Calculated properties

Hf(MeCp)N adsorbed on Hf/N-terminated HfN(100) by rev-vdW-DF2 -> d_min(Hf–N), adsorbate Hf to surface N 2.15 angstrom, shortest Hf(adsorbate)–Hf(surface) bond length 3.00 angstrom, d_min(C–Hf), adsorbate C to surface Hf 2.87 angstrom, d_min(N–Hf), adsorbate N to surface Hf 1.95 angstrom, r_max(Hf–C), adsorbate-internal bonds 2.74 angstrom, longest C-C bond length in the adsorbate 1.50 angstrom